hexagonal MgAuGa (space group #189); PBE; net magnetization 0.00 μB per atom
monoclinic CsNp₂O₇ (space group #4); r2SCAN (remark: the magnetic order is undecided); net magnetization 0.00 μB per atom
CsLiSO4 (space group P63); r²SCAN0; net magnetization 0.00 μB per atom
cubic EuTaN₂ (space group #227); r2SCAN; net magnetization 1.67 μB per atom